First-principles data

Calculations on Ni2O4Sr in P-1 (start: r²SCAN) with spin-polarised G0W0 from r²SCAN yield a lowest empty d level relative to the conduction band minimum (G0W0 on top of r²SCAN) of 0.00 eV.
Calculations on BNiO4Pb in Pnma with r²SCAN+U yield a total magnetic moment per atom of 0.14 μB/atom.